Relaxed structures from a DFT study of the ligand transfer F* + Zn(CH3)2 → CH3* + ZnF(CH3), which hands CH3 to a top Ga atom (originally bonded to 3 F and 2 O) on fluorinated β-Ga2O3(010), with 11.6 F per nm²

They can include metastable forms and reference structures, such as a clean host or a free molecule. Learned potentials proposed many of the starting structures, and made any amorphous part.

A slab (C2F32Ga48H6O56Zn), relaxed in r2SCAN+rVV10 with the first 48 atoms held:
145
Lattice="11.595 0 0 -2.9132 11.8541 0 0 0 27.5" pbc="T T F"
F 0.421 1.846 6.002
F 6.207 1.847 6.006
F 2.45 10.017 6.001
F 8.243 10.016 6
F 1.438 5.93 6.186
F 7.235 5.929 6.186
F 4.337 5.929 6.371
F 10.134 5.93 6.371
Ga 0.072 5.023 7.224
Ga 5.868 5.022 7.224
Ga 2.802 6.839 7.224
Ga 8.6 6.838 7.224
F 1.545 0.019 7.572
F 7.342 0.02 7.572
Ga 1.18 1.976 7.566
Ga 6.975 1.976 7.567
O 1.456 3.825 7.609
F 4.438 3.794 7.647
O 7.253 3.825 7.608
F 10.237 3.793 7.646
O 1.418 8.035 7.608
O 7.216 8.034 7.609
F -1.565 8.067 7.646
F 4.232 8.066 7.645
Ga 1.692 9.885 7.566
Ga 7.489 9.884 7.566
F 1.327 11.842 7.574
F 7.126 11.844 7.573
O 0.003 5.939 8.832
O 2.871 5.923 8.832
O 5.801 5.938 8.832
O 8.669 5.922 8.832
O 2.711 2.022 8.922
O 8.508 2.022 8.923
Ga 2.882 4.02 8.894
Ga 8.68 4.019 8.893
Ga -0.009 7.841 8.893
Ga 5.79 7.84 8.894
O 0.161 9.838 8.921
O 5.959 9.839 8.92
Ga 4.268 1.071 9.055
Ga 10.066 1.071 9.054
O 0.104 1.823 9.086
O 5.9 1.823 9.087
O 2.77 10.037 9.085
O 8.567 10.038 9.085
Ga -1.396 10.79 9.053
Ga 4.402 10.79 9.053
Ga -0.035 4.849 10.321
Ga 5.761 4.84 10.316
Ga 2.908 7.013 10.32
Ga 8.72 7.016 10.317
O 4.152 3.961 10.384
O 9.957 3.969 10.373
O -1.276 7.908 10.374
O 4.517 7.886 10.375
O 1.541 3.844 10.475
O 7.333 3.843 10.463
O 1.348 8.032 10.475
O 7.134 7.998 10.46
O 4.262 0.093 10.626
O 10.066 0.051 10.576
Ga 1.345 1.857 10.555
Ga 7.133 1.852 10.562
Ga 1.529 10.032 10.573
Ga 7.324 9.994 10.551
O -1.392 11.805 10.581
O 4.415 11.798 10.582
O 0.07 5.898 11.841
O 8.614 5.989 11.85
Ga 2.98 4.079 11.897
Ga 8.776 4.076 11.887
O 5.837 5.833 11.874
O 2.822 5.995 11.867
Ga -0.094 7.819 11.894
Ga 5.706 7.756 11.883
O 2.789 2.076 12.038
O 8.594 2.082 11.969
O 0.091 9.811 11.996
O 5.888 9.761 11.969
Ga 10.155 1.071 12.113
O 5.975 1.95 12.091
O 0.163 1.959 12.063
O 8.508 9.873 12.06
O 2.679 9.974 12.102
Ga -1.496 10.776 12.116
Ga 4.324 10.776 12.126
Ga 4.371 1.07 12.224
O 4.191 4.06 13.434
O 10.025 4.129 13.361
Ga 5.841 4.803 13.396
Ga 0.04 4.912 13.38
Ga 8.633 6.984 13.391
Ga 2.819 7.069 13.366
O -1.336 7.746 13.368
O 4.474 7.754 13.35
Ga 1.418 1.887 13.532
Ga 7.277 1.884 13.55
O 1.585 3.937 13.491
O 7.434 3.917 13.498
O 7.063 7.908 13.498
O 1.251 7.981 13.508
Ga 7.231 9.93 13.526
Ga 1.449 10.031 13.626
O -1.478 11.84 13.618
O 4.404 11.837 13.618
O 7.215 11.835 13.59
O 4.344 0.106 13.824
F 3.015 9.653 14.731
F -0.112 2.15 14.796
O 8.683 2.115 14.828
F 5.804 2.207 14.785
F 2.82 5.986 14.843
F 8.767 9.647 14.791
O 5.876 9.694 14.847
Ga 2.988 4.028 14.856
Ga 8.942 3.96 14.873
F 5.868 5.886 14.88
F 8.579 5.917 14.881
F 0.123 5.957 14.881
Ga -0.243 7.928 14.877
Ga 5.561 7.855 14.865
O 0.024 9.779 14.87
O 2.678 2.12 14.994
Ga 10.031 0.899 15.208
Ga -1.462 10.878 15.212
Ga 4.525 10.876 15.221
Ga 4.419 1.035 15.494
F 8.523 11.822 16.034
F 3.236 11.659 16.179
F 5.874 11.829 16.267
F 4.823 7.726 16.441
F -1.034 7.777 16.425
F 9.669 4.106 16.453
F -0.61 11.785 16.522
F 3.124 4.151 16.607
Zn 1.752 2.035 16.768
C 4.5 1.433 17.399
H 5.486 1.864 17.569
H 3.764 2.159 17.751
H -0.253 3.05 17.878
H 4.408 0.507 17.96
C 0.569 2.419 18.217
H 0.172 1.487 18.622
H 1.109 2.949 19.002

A slab (C2F32Ga48H6O56Zn), relaxed in r2SCAN+rVV10 with the first 48 atoms held:
145
Lattice="11.595 0 0 -2.9132 11.8541 0 0 0 27.5" pbc="T T F"
F 0.421 1.846 6.002
F 6.207 1.847 6.006
F 2.45 10.017 6.001
F 8.243 10.016 6
F 1.438 5.93 6.186
F 7.235 5.929 6.186
F 4.337 5.929 6.371
F 10.134 5.93 6.371
Ga 0.072 5.023 7.224
Ga 5.868 5.022 7.224
Ga 2.802 6.839 7.224
Ga 8.6 6.838 7.224
F 1.545 0.019 7.572
F 7.342 0.02 7.572
Ga 1.18 1.976 7.566
Ga 6.975 1.976 7.567
O 1.456 3.825 7.609
F 4.438 3.794 7.647
O 7.253 3.825 7.608
F 10.237 3.793 7.646
O 1.418 8.035 7.608
O 7.216 8.034 7.609
F -1.565 8.067 7.646
F 4.232 8.066 7.645
Ga 1.692 9.885 7.566
Ga 7.489 9.884 7.566
F 1.327 11.842 7.574
F 7.126 11.844 7.573
O 0.003 5.939 8.832
O 2.871 5.923 8.832
O 5.801 5.938 8.832
O 8.669 5.922 8.832
O 2.711 2.022 8.922
O 8.508 2.022 8.923
Ga 2.882 4.02 8.894
Ga 8.68 4.019 8.893
Ga -0.009 7.841 8.893
Ga 5.79 7.84 8.894
O 0.161 9.838 8.921
O 5.959 9.839 8.92
Ga 4.268 1.071 9.055
Ga 10.066 1.071 9.054
O 0.104 1.823 9.086
O 5.9 1.823 9.087
O 2.77 10.037 9.085
O 8.567 10.038 9.085
Ga -1.396 10.79 9.053
Ga 4.402 10.79 9.053
Ga -0.041 4.85 10.317
Ga 5.767 4.827 10.294
Ga 2.901 7.026 10.309
Ga 8.718 7.016 10.316
O 4.155 3.961 10.367
O 9.959 3.957 10.367
O -1.282 7.91 10.371
O 4.514 7.895 10.375
O 7.332 3.825 10.466
O 1.536 3.851 10.462
O 1.345 8.041 10.472
O 7.132 8.006 10.466
O 10.067 0.045 10.577
O 4.261 0.096 10.627
Ga 7.135 1.831 10.574
Ga 1.346 1.855 10.56
Ga 1.534 10.04 10.577
Ga 7.328 9.996 10.557
O -1.398 11.803 10.58
O 4.417 11.774 10.612
O 5.859 5.839 11.842
O 0.07 5.907 11.83
O 8.617 5.968 11.833
Ga 8.788 4.045 11.885
Ga 2.964 4.085 11.863
O 2.819 6.008 11.852
Ga -0.099 7.826 11.89
Ga 5.697 7.755 11.872
O 2.785 2.087 12.01
O 8.598 2.053 11.98
O 0.084 9.807 11.994
O 5.879 9.752 12.018
Ga 10.168 1.064 12.117
O 5.99 1.915 12.105
O 0.164 1.97 12.067
O 8.508 9.874 12.067
O 2.678 9.972 12.112
Ga -1.494 10.787 12.121
Ga 4.36 1.074 12.233
Ga 4.315 10.788 12.193
O 4.208 4.104 13.34
Ga 5.884 4.725 13.298
O 10.045 4.139 13.351
Ga 0.057 4.925 13.371
Ga 8.642 6.939 13.379
Ga 2.796 7.049 13.364
O -1.346 7.729 13.362
O 4.471 7.702 13.381
O 7.483 3.907 13.469
O 1.605 3.968 13.471
O 7.075 7.878 13.498
O 1.242 7.969 13.512
Ga 7.246 9.927 13.544
O 1.433 0.017 13.606
Ga 1.429 1.923 13.552
Ga 7.261 1.857 13.608
Ga 1.436 10.038 13.633
O 7.217 11.826 13.598
O 4.388 11.798 13.747
O 4.294 0.099 13.817
F 5.806 2.255 14.743
F 2.982 9.686 14.731
O 8.71 2.115 14.84
F -0.102 2.177 14.786
Ga 3.08 4.014 14.803
F 5.918 5.793 14.836
Ga 5.62 7.832 14.814
F 8.768 9.66 14.79
O -0.014 9.761 14.848
O 2.747 2.219 14.918
Ga 8.99 3.945 14.87
F 8.574 5.903 14.895
F 0.113 5.958 14.884
F 2.781 5.955 14.866
Ga -0.271 7.924 14.877
O 5.909 9.635 14.921
Ga 10.103 0.921 15.202
Ga -1.452 10.922 15.206
Ga 4.571 10.836 15.36
Ga 4.1 1.036 15.507
F 8.625 11.837 16.041
F 6.009 11.847 16.271
F -0.394 11.851 16.347
F 9.746 4.117 16.436
F 3.99 4.357 16.362
F -1.043 7.745 16.435
F 5.024 7.347 16.461
F 3.669 10.924 16.843
Zn 5.535 5.427 17.024
H 5.906 1.533 17.231
C 4.855 1.265 17.27
H 4.274 2.071 17.721
H 4.727 0.354 17.846
H 7.24 3.882 18.028
H 7.846 5.547 17.992
C 6.972 4.926 18.186
H 6.662 5.055 19.222

A slab (C2F32Ga48H6O56Zn), relaxed in r2SCAN+rVV10 with the first 48 atoms held:
145
Lattice="11.595 0 0 -2.9132 11.8541 0 0 0 27.5" pbc="T T F"
F 0.421 1.846 6.002
F 6.207 1.847 6.006
F 2.45 10.017 6.001
F 8.243 10.016 6
F 1.438 5.93 6.186
F 7.235 5.929 6.186
F 4.337 5.929 6.371
F 10.134 5.93 6.371
Ga 0.072 5.023 7.224
Ga 5.868 5.022 7.224
Ga 2.802 6.839 7.224
Ga 8.6 6.838 7.224
F 1.545 0.019 7.572
F 7.342 0.02 7.572
Ga 1.18 1.976 7.566
Ga 6.975 1.976 7.567
O 1.456 3.825 7.609
F 4.438 3.794 7.647
O 7.253 3.825 7.608
F 10.237 3.793 7.646
O 1.418 8.035 7.608
O 7.216 8.034 7.609
F -1.565 8.067 7.646
F 4.232 8.066 7.645
Ga 1.692 9.885 7.566
Ga 7.489 9.884 7.566
F 1.327 11.842 7.574
F 7.126 11.844 7.573
O 0.003 5.939 8.832
O 2.871 5.923 8.832
O 5.801 5.938 8.832
O 8.669 5.922 8.832
O 2.711 2.022 8.922
O 8.508 2.022 8.923
Ga 2.882 4.02 8.894
Ga 8.68 4.019 8.893
Ga -0.009 7.841 8.893
Ga 5.79 7.84 8.894
O 0.161 9.838 8.921
O 5.959 9.839 8.92
Ga 4.268 1.071 9.055
Ga 10.066 1.071 9.054
O 0.104 1.823 9.086
O 5.9 1.823 9.087
O 2.77 10.037 9.085
O 8.567 10.038 9.085
Ga -1.396 10.79 9.053
Ga 4.402 10.79 9.053
Ga -0.041 4.848 10.322
Ga 5.761 4.842 10.318
Ga 2.905 7.019 10.311
Ga 8.714 7.019 10.312
O 4.153 3.967 10.377
O 9.954 3.958 10.373
O -1.28 7.904 10.368
O 4.51 7.9 10.367
O 7.325 3.832 10.471
O 1.537 3.853 10.467
O 1.346 8.037 10.476
O 7.129 8.009 10.458
Ga 7.319 10.003 10.545
O 4.26 0.082 10.616
O 10.062 0.054 10.578
Ga 7.131 1.838 10.573
Ga 1.346 1.863 10.557
Ga 1.54 10.03 10.575
O -1.395 11.808 10.577
O 4.412 11.777 10.612
O 0.071 5.892 11.847
O 8.611 5.972 11.829
Ga 2.975 4.082 11.892
Ga 8.773 4.057 11.889
O 5.843 5.856 11.868
O 2.817 6.002 11.851
Ga -0.1 7.807 11.886
Ga 5.692 7.771 11.866
O 2.784 2.086 11.995
O 8.582 2.066 11.989
O 0.08 9.8 11.991
O 5.88 9.774 12.001
O 8.51 9.879 12.044
Ga 10.158 1.079 12.113
O 5.986 1.889 12.104
O 0.162 1.97 12.068
O 2.681 9.958 12.126
Ga -1.496 10.789 12.111
Ga 4.349 1.066 12.211
Ga 4.31 10.79 12.188
O -1.35 7.748 13.339
O 4.438 7.787 13.348
O 4.206 4.117 13.38
O 10.024 4.146 13.362
Ga 5.855 4.815 13.388
Ga 0.055 4.901 13.39
Ga 2.799 7.033 13.364
Ga 8.638 6.955 13.369
Ga 1.431 1.912 13.545
O 7.434 3.924 13.5
O 1.605 3.951 13.501
O 7.069 7.89 13.455
O 1.248 7.979 13.524
Ga 7.266 9.929 13.513
O 1.408 -0.001 13.606
Ga 7.23 1.876 13.607
Ga 1.385 10.012 13.594
O 7.187 11.836 13.592
O 4.272 0.053 13.759
O 4.354 11.786 13.77
F 5.762 2.193 14.749
O 8.688 2.124 14.827
F -0.104 2.175 14.79
Ga 5.6 7.831 14.793
F 8.772 9.661 14.764
O 2.776 2.147 14.856
Ga 3.09 3.979 14.874
Ga 8.942 3.967 14.871
F 5.871 5.928 14.893
F 8.55 5.917 14.875
F 0.086 5.975 14.891
F 2.78 5.966 14.856
Ga -0.308 7.921 14.882
O 5.978 9.638 14.9
F 2.926 9.744 14.872
O -0.009 9.755 14.886
Ga 10.085 0.947 15.185
Ga -1.475 10.916 15.212
Ga 4.666 10.831 15.334
Ga 4.102 0.988 15.441
F 8.54 11.82 16.038
F 8.821 0.057 16.283
F -1.318 7.774 16.309
F 4.599 7.759 16.306
F 9.681 4.117 16.447
F -0.474 11.853 16.378
F 3.772 4.177 16.471
Zn 2.902 8.743 16.896
F 3.999 10.365 16.975
C 5.011 0.847 17.137
H 6.087 0.983 17.06
H 1.29 6.817 17.066
H 1.859 11.769 17.643
H 4.607 1.678 17.72
C 1.489 7.712 17.659
H 0.563 8.263 17.804
H 1.85 7.369 18.631

A slab (CF31Ga48H3O56), relaxed in r2SCAN+rVV10 with the first 48 atoms held:
139
Lattice="11.595 0 0 -2.9132 11.8541 0 0 0 27.5" pbc="T T F"
F 0.421 1.846 6.002
F 6.207 1.847 6.006
F 2.45 10.017 6.001
F 8.243 10.016 6
F 1.438 5.93 6.186
F 7.235 5.929 6.186
F 4.337 5.929 6.371
F 10.134 5.93 6.371
Ga 0.072 5.023 7.224
Ga 5.868 5.022 7.224
Ga 2.802 6.839 7.224
Ga 8.6 6.838 7.224
F 1.545 0.019 7.572
F 7.342 0.02 7.572
Ga 1.18 1.976 7.566
Ga 6.975 1.976 7.567
O 1.456 3.825 7.609
F 4.438 3.794 7.647
O 7.253 3.825 7.608
F 10.237 3.793 7.646
O 1.418 8.035 7.608
O 7.216 8.034 7.609
F -1.565 8.067 7.646
F 4.232 8.066 7.645
Ga 1.692 9.885 7.566
Ga 7.489 9.884 7.566
F 1.327 11.842 7.574
F 7.126 11.844 7.573
O 0.003 5.939 8.832
O 2.871 5.923 8.832
O 5.801 5.938 8.832
O 8.669 5.922 8.832
O 2.711 2.022 8.922
O 8.508 2.022 8.923
Ga 2.882 4.02 8.894
Ga 8.68 4.019 8.893
Ga -0.009 7.841 8.893
Ga 5.79 7.84 8.894
O 0.161 9.838 8.921
O 5.959 9.839 8.92
Ga 4.268 1.071 9.055
Ga 10.066 1.071 9.054
O 0.104 1.823 9.086
O 5.9 1.823 9.087
O 2.77 10.037 9.085
O 8.567 10.038 9.085
Ga -1.396 10.79 9.053
Ga 4.402 10.79 9.053
Ga -0.042 4.844 10.308
Ga 5.776 4.843 10.309
Ga 2.906 7.02 10.324
Ga 8.72 7.017 10.318
O 1.539 3.846 10.45
O 4.167 3.965 10.354
O 9.956 3.962 10.37
O -1.279 7.915 10.372
O 4.517 7.889 10.383
O 7.334 3.836 10.465
O 1.351 8.04 10.48
O 7.135 8.004 10.465
O 10.067 0.045 10.578
O 4.259 0.096 10.635
Ga 1.345 1.845 10.556
Ga 7.131 1.839 10.571
Ga 1.536 10.04 10.585
Ga 7.331 9.993 10.559
O -1.391 11.797 10.584
O 4.417 11.784 10.594
Ga 2.976 4.078 11.819
O 0.071 5.913 11.811
O 8.621 5.984 11.847
Ga 8.772 4.06 11.886
O 5.863 5.851 11.856
O 2.823 5.998 11.878
Ga -0.093 7.827 11.89
Ga 5.702 7.764 11.891
O 2.789 2.086 12.023
O 8.592 2.07 11.971
O 0.095 9.796 12.011
O 5.887 9.752 11.996
Ga 10.151 1.067 12.117
O 5.98 1.928 12.093
O 0.159 1.957 12.054
O 8.515 9.869 12.071
O 2.675 9.986 12.126
Ga -1.486 10.776 12.125
Ga 4.326 10.783 12.155
Ga 4.367 1.067 12.251
O 4.229 4.1 13.326
Ga 0.012 4.945 13.35
O 1.56 3.966 13.384
O 10.027 4.126 13.351
Ga 5.888 4.815 13.372
Ga 2.83 7.018 13.414
Ga 8.639 6.968 13.393
O -1.313 7.696 13.382
O 4.479 7.698 13.393
Ga 1.4 1.901 13.539
O 7.46 3.915 13.488
O 7.074 7.902 13.52
O 1.463 0.015 13.608
Ga 7.254 1.873 13.588
O 1.284 7.94 13.558
Ga 7.248 9.931 13.551
O 7.246 11.834 13.6
Ga 1.469 10.055 13.668
O 4.417 11.827 13.659
O 4.313 0.126 13.863
Ga 2.97 3.995 14.639
F 5.793 2.228 14.749
O 8.705 2.104 14.83
F -0.104 2.18 14.774
F 3.019 9.673 14.754
F 8.799 9.676 14.79
O 0.006 9.753 14.846
Ga 8.964 3.942 14.875
F 0.179 5.919 14.885
F 5.878 5.852 14.885
F 8.587 5.905 14.887
Ga -0.227 7.911 14.888
Ga 5.59 7.851 14.886
O 5.883 9.687 14.871
O 2.722 2.259 14.959
F 2.887 5.821 14.98
Ga 10.095 0.913 15.211
Ga -1.415 10.932 15.217
Ga 4.554 10.896 15.286
Ga 4.201 1.089 15.562
F 11.566 0.006 16.04
F 2.596 -0.001 16.329
F 5.998 11.823 16.283
F 9.725 4.102 16.438
F 4.826 7.654 16.444
F 3.348 11.596 16.361
F -0.945 7.712 16.463
C 4.612 1.71 17.354
H 5.614 2.128 17.389
H 3.867 2.455 17.64
H 4.543 0.868 18.038

A slab (C2F32Ga48H6O56Zn), relaxed in r2SCAN+rVV10 with the first 48 atoms held:
145
Lattice="11.595 0 0 -2.9132 11.8541 0 0 0 27.5" pbc="T T F"
F 0.421 1.846 6.002
F 6.207 1.847 6.006
F 2.45 10.017 6.001
F 8.243 10.016 6
F 1.438 5.93 6.186
F 7.235 5.929 6.186
F 4.337 5.929 6.371
F 10.134 5.93 6.371
Ga 0.072 5.023 7.224
Ga 5.868 5.022 7.224
Ga 2.802 6.839 7.224
Ga 8.6 6.838 7.224
F 1.545 0.019 7.572
F 7.342 0.02 7.572
Ga 1.18 1.976 7.566
Ga 6.975 1.976 7.567
O 1.456 3.825 7.609
F 4.438 3.794 7.647
O 7.253 3.825 7.608
F 10.237 3.793 7.646
O 1.418 8.035 7.608
O 7.216 8.034 7.609
F -1.565 8.067 7.646
F 4.232 8.066 7.645
Ga 1.692 9.885 7.566
Ga 7.489 9.884 7.566
F 1.327 11.842 7.574
F 7.126 11.844 7.573
O 0.003 5.939 8.832
O 2.871 5.923 8.832
O 5.801 5.938 8.832
O 8.669 5.922 8.832
O 2.711 2.022 8.922
O 8.508 2.022 8.923
Ga 2.882 4.02 8.894
Ga 8.68 4.019 8.893
Ga -0.009 7.841 8.893
Ga 5.79 7.84 8.894
O 0.161 9.838 8.921
O 5.959 9.839 8.92
Ga 4.268 1.071 9.055
Ga 10.066 1.071 9.054
O 0.104 1.823 9.086
O 5.9 1.823 9.087
O 2.77 10.037 9.085
O 8.567 10.038 9.085
Ga -1.396 10.79 9.053
Ga 4.402 10.79 9.053
Ga -0.041 4.849 10.322
Ga 5.761 4.842 10.318
Ga 2.905 7.019 10.312
Ga 8.713 7.019 10.312
O 4.153 3.967 10.377
O 9.954 3.959 10.373
O -1.28 7.903 10.368
O 4.51 7.9 10.367
O 7.325 3.832 10.472
O 1.536 3.853 10.467
O 1.346 8.036 10.477
O 7.129 8.01 10.458
Ga 7.318 10.002 10.545
O 4.261 0.081 10.615
O 10.061 0.053 10.578
Ga 7.132 1.838 10.573
Ga 1.346 1.863 10.557
Ga 1.54 10.03 10.575
O -1.395 11.808 10.577
O 4.411 11.777 10.612
O 0.071 5.892 11.849
O 8.609 5.972 11.829
Ga 2.975 4.082 11.891
Ga 8.773 4.058 11.889
O 5.843 5.858 11.867
O 2.816 6.001 11.853
Ga -0.101 7.806 11.885
Ga 5.691 7.772 11.866
O 2.784 2.086 11.994
O 8.582 2.067 11.988
O 0.081 9.799 11.992
O 5.88 9.774 12.001
O 8.51 9.879 12.044
Ga 10.157 1.079 12.112
O 5.986 1.888 12.104
O 0.161 1.97 12.067
O 2.681 9.958 12.128
Ga -1.496 10.788 12.111
Ga 4.349 1.066 12.21
Ga 4.31 10.79 12.188
O -1.351 7.747 13.338
O 4.435 7.788 13.348
O 4.208 4.115 13.375
O 10.023 4.148 13.363
Ga 5.855 4.818 13.388
Ga 0.056 4.901 13.392
Ga 2.798 7.029 13.368
Ga 8.636 6.956 13.37
Ga 1.432 1.912 13.544
O 1.606 3.95 13.502
O 7.432 3.924 13.501
O 7.067 7.89 13.455
O 1.249 7.978 13.528
Ga 7.267 9.929 13.514
O 1.407 -0.001 13.606
Ga 7.229 1.876 13.606
Ga 1.384 10.011 13.594
O 7.187 11.836 13.592
O 4.272 0.052 13.757
O 4.355 11.787 13.769
O 8.688 2.125 14.823
F -0.102 2.179 14.79
F 5.761 2.188 14.751
Ga 5.595 7.833 14.793
F 8.771 9.662 14.764
O 2.776 2.144 14.857
Ga 3.096 3.974 14.871
Ga 8.94 3.967 14.871
F 5.869 5.931 14.893
F 8.546 5.917 14.875
F 0.088 5.976 14.892
F 2.78 5.96 14.86
Ga -0.311 7.921 14.88
O 5.98 9.638 14.902
O -0.011 9.755 14.885
F 2.923 9.752 14.882
Ga 10.088 0.951 15.183
Ga -1.475 10.918 15.213
Ga 4.674 10.837 15.335
Ga 4.106 0.987 15.439
F 8.541 11.822 16.036
F 8.829 0.063 16.283
F -1.329 7.768 16.301
F 4.572 7.762 16.295
F 9.675 4.114 16.448
F -0.476 11.848 16.383
F 3.81 4.16 16.455
Zn 2.892 8.769 16.884
F 4.02 10.371 16.978
C 5.012 0.823 17.133
H 6.09 0.944 17.059
H 1.208 6.912 17.146
H 1.844 11.746 17.634
H 4.622 1.658 17.721
C 1.438 7.831 17.688
H 0.535 8.429 17.783
H 1.769 7.535 18.687

A slab (C2F32Ga48H6O56Zn), relaxed in r2SCAN+rVV10 with the first 48 atoms held:
145
Lattice="11.595 0 0 -2.9132 11.8541 0 0 0 27.5" pbc="T T F"
F 0.421 1.846 6.002
F 6.207 1.847 6.006
F 2.45 10.017 6.001
F 8.243 10.016 6
F 1.438 5.93 6.186
F 7.235 5.929 6.186
F 4.337 5.929 6.371
F 10.134 5.93 6.371
Ga 0.072 5.023 7.224
Ga 5.868 5.022 7.224
Ga 2.802 6.839 7.224
Ga 8.6 6.838 7.224
F 1.545 0.019 7.572
F 7.342 0.02 7.572
Ga 1.18 1.976 7.566
Ga 6.975 1.976 7.567
O 1.456 3.825 7.609
F 4.438 3.794 7.647
O 7.253 3.825 7.608
F 10.237 3.793 7.646
O 1.418 8.035 7.608
O 7.216 8.034 7.609
F -1.565 8.067 7.646
F 4.232 8.066 7.645
Ga 1.692 9.885 7.566
Ga 7.489 9.884 7.566
F 1.327 11.842 7.574
F 7.126 11.844 7.573
O 0.003 5.939 8.832
O 2.871 5.923 8.832
O 5.801 5.938 8.832
O 8.669 5.922 8.832
O 2.711 2.022 8.922
O 8.508 2.022 8.923
Ga 2.882 4.02 8.894
Ga 8.68 4.019 8.893
Ga -0.009 7.841 8.893
Ga 5.79 7.84 8.894
O 0.161 9.838 8.921
O 5.959 9.839 8.92
Ga 4.268 1.071 9.055
Ga 10.066 1.071 9.054
O 0.104 1.823 9.086
O 5.9 1.823 9.087
O 2.77 10.037 9.085
O 8.567 10.038 9.085
Ga -1.396 10.79 9.053
Ga 4.402 10.79 9.053
Ga 5.755 4.842 10.318
Ga -0.039 4.852 10.321
Ga 2.908 7.014 10.321
Ga 8.711 7.017 10.314
O 4.149 3.965 10.376
O 9.953 3.969 10.374
O -1.284 7.911 10.373
O 4.515 7.889 10.375
O 1.53 3.847 10.469
O 7.33 3.845 10.468
O 1.341 8.029 10.474
O 7.133 8.007 10.461
O 4.265 0.077 10.61
O 10.062 0.05 10.577
Ga 1.35 1.849 10.557
Ga 7.133 1.851 10.569
Ga 1.538 10.025 10.571
Ga 7.329 9.996 10.554
O -1.392 11.788 10.596
O 4.411 11.796 10.587
Ga 2.969 4.069 11.893
Ga 8.767 4.072 11.886
O 0.049 5.897 11.854
O 5.855 5.851 11.864
O 2.805 5.991 11.858
O 8.624 5.994 11.851
Ga -0.099 7.813 11.877
Ga 5.694 7.764 11.887
O 2.782 2.067 11.985
O 8.588 2.081 11.976
O 0.098 9.796 12.026
O 5.883 9.766 11.974
Ga 10.15 1.072 12.114
O 0.175 1.929 12.072
O 5.976 1.945 12.097
O 2.7 9.941 12.089
O 8.507 9.879 12.073
Ga -1.489 10.774 12.144
Ga 4.322 10.788 12.142
Ga 4.361 1.078 12.186
O 4.205 4.091 13.377
O 10.004 4.126 13.355
Ga 5.841 4.832 13.396
Ga 0.044 4.855 13.367
Ga 2.823 6.994 13.393
Ga 8.625 7.002 13.379
O 4.454 7.734 13.364
O -1.345 7.796 13.382
O 1.603 3.933 13.478
O 7.416 3.917 13.521
O 7.052 7.918 13.487
O 1.274 7.966 13.518
Ga 7.209 9.937 13.523
Ga 1.421 1.876 13.552
Ga 7.247 1.88 13.58
Ga 1.487 10.026 13.609
O 4.412 11.835 13.645
O 7.232 11.842 13.598
O 4.347 0.069 13.74
O -1.462 11.797 13.686
F -0.133 2.221 14.746
O 2.759 2.103 14.839
F 5.754 2.132 14.83
O 8.667 2.119 14.841
Ga -0.176 7.883 14.809
F 8.714 9.615 14.831
F 2.999 9.712 14.769
Ga 3.074 3.942 14.866
Ga 8.924 3.964 14.872
F 0.05 5.939 14.861
F 2.746 5.921 14.877
F 5.903 5.917 14.879
F 8.611 5.954 14.879
Ga 5.544 7.859 14.873
O 5.868 9.691 14.851
O 0.085 9.788 14.964
Ga 10.077 0.957 15.191
Ga -1.546 10.84 15.281
Ga 4.571 10.913 15.277
Ga 4.258 1.042 15.38
F 11.56 0.109 16.021
F 6.031 11.818 16.27
F 3.852 4.093 16.422
F 9.668 4.135 16.442
F 4.782 7.731 16.439
F 3.414 11.676 16.357
F -0.607 7.818 16.546
F -1.107 10.617 17.048
Zn 0.526 9.527 17.174
C 3.986 0.9 17.288
H 2.938 1.074 17.519
H 2.725 8.386 17.531
H 4.582 1.727 17.681
H 1.436 11.833 17.731
C 2.117 9.066 18.13
H 2.708 9.952 18.357
H 1.844 8.564 19.059
